{"compound": "strontium cobalt vanadate", "space_group": "I41cd", "method": "r2SCAN+U", "magnitude of the Co quadrupole coupling constant [MHz]": 103, "highest Co NQR frequency [MHz]": 22.1, "EFG tensor eigenvalue V_zz for V [×10²¹ V/m²]": -1.85, "EFG asymmetry (V)": 0.48, "magnitude of the V quadrupole coupling constant [MHz]": 2.32, "highest V NQR frequency [MHz]": 0.485}
{"compound": "Ni2LaSrP2", "space_group": "P-3m1", "method": "r2SCAN", "magnitude of the La quadrupole coupling constant [MHz]": 35.8, "highest La NQR frequency [MHz]": 7.68, "EFG tensor eigenvalue V_zz for Ni [×10²¹ V/m²]": 4.77, "EFG asymmetry (Ni)": 0.00, "magnitude of the Ni quadrupole coupling constant [MHz]": 18.7, "highest Ni NQR frequency [MHz]": 9.35}
{"compound": "ScZrAu2Zn2", "space_group": "P-3m1", "method": "r2SCAN", "magnitude of the Zr quadrupole coupling constant [MHz]": 7.16, "highest Zr NQR frequency [MHz]": 2.15, "EFG tensor eigenvalue V_zz for Zn [×10²¹ V/m²]": 9.48, "EFG asymmetry (Zn)": 0.00, "magnitude of the Zn quadrupole coupling constant [MHz]": 28.0, "highest Zn NQR frequency [MHz]": 8.39}
{"compound": "V2TaSb", "space_group": "P42/mmc", "method": "r2SCAN", "magnitude of the V quadrupole coupling constant [MHz]": 3.10, "highest V NQR frequency [MHz]": 0.595, "EFG tensor eigenvalue V_zz for Sb [×10²¹ V/m²]": -5.93, "EFG asymmetry (Sb)": 0.50, "magnitude of the Sb quadrupole coupling constant [MHz]": 77.8, "highest Sb NQR frequency [MHz]": 22.3}
{"compound": "ThAuCsSe3", "space_group": "Cmcm", "method": "r2SCAN+rVV10", "magnitude of the Th quadrupole coupling constant [MHz]": 902, "highest Th NQR frequency [MHz]": 267}
{"compound": "NbTi2Se4", "space_group": "C2/m", "method": "r2SCAN", "magnitude of the Nb quadrupole coupling constant [MHz]": 24.3, "highest Nb NQR frequency [MHz]": 3.95}
{"compound": "Ga2PdTm", "space_group": "Cmcm", "method": "r2SCAN", "magnitude of the Ga quadrupole coupling constant [MHz]": 15.9, "highest Ga NQR frequency [MHz]": 8.03}
{"compound": "CuNa5O2S", "space_group": "P4/mmm", "method": "r2SCAN", "magnitude of the O quadrupole coupling constant [MHz]": 3.20, "highest O NQR frequency [MHz]": 0.960, "EFG tensor eigenvalue V_zz for S [×10²¹ V/m²]": 0.33, "EFG asymmetry (S)": 0.00, "magnitude of the S quadrupole coupling constant [MHz]": 0.551, "highest S NQR frequency [MHz]": 0.276}
{"compound": "C20H22Br2I2N8O4S2", "space_group": "P-1", "method": "r2SCAN+rVV10", "magnitude of the I quadrupole coupling constant [MHz]": 2099, "highest I NQR frequency [MHz]": 630, "EFG tensor eigenvalue V_zz for Br [×10²¹ V/m²]": -8.32, "EFG asymmetry (Br)": 0.96, "magnitude of the Br quadrupole coupling constant [MHz]": 62.1, "highest Br NQR frequency [MHz]": 35.5}
{"compound": "CaSbO2I", "space_group": "Cmcm", "method": "r2SCAN", "magnitude of the Sb quadrupole coupling constant [MHz]": 319, "highest Sb NQR frequency [MHz]": 95.2, "EFG tensor eigenvalue V_zz for O [×10²¹ V/m²]": 5.42, "EFG asymmetry (O)": 0.87, "magnitude of the O quadrupole coupling constant [MHz]": 3.35, "highest O NQR frequency [MHz]": 0.906}
{"compound": "AlInV4", "space_group": "P4/mmm", "method": "r2SCAN", "magnitude of the Al quadrupole coupling constant [MHz]": 8.27, "highest Al NQR frequency [MHz]": 2.48}
{"compound": "SrHfBi2", "space_group": "R-3m", "method": "r2SCAN+rVV10", "magnitude of the Hf quadrupole coupling constant [MHz]": 503, "highest Hf NQR frequency [MHz]": 108, "EFG tensor eigenvalue V_zz for Bi [×10²¹ V/m²]": -7.40, "EFG asymmetry (Bi)": 0.00, "magnitude of the Bi quadrupole coupling constant [MHz]": 75.5, "highest Bi NQR frequency [MHz]": 12.6}
{"compound": "Cu6ZnIn", "space_group": "Pmm2", "method": "r2SCAN", "magnitude of the In quadrupole coupling constant [MHz]": 21.9, "highest In NQR frequency [MHz]": 3.39}
{"compound": "Al4Pd2CaSr", "space_group": "Amm2", "method": "r2SCAN", "magnitude of the Ca quadrupole coupling constant [MHz]": 2.91, "highest Ca NQR frequency [MHz]": 0.577}
{"compound": "Sn6Ru4Gd", "space_group": "I-42m", "method": "r2SCAN", "magnitude of the Ru quadrupole coupling constant [MHz]": 59.9, "highest Ru NQR frequency [MHz]": 17.9}
{"compound": "MnLiNa2Cl6", "space_group": "P1", "method": "r2SCAN+U", "magnitude of the Mn quadrupole coupling constant [MHz]": 22.2, "highest Mn NQR frequency [MHz]": 6.65}